Simulation summary

CuInMn2 in F-43m, #216, (1 1 0) surface plane; r2SCAN meta-GGA; work function: 4.35 eV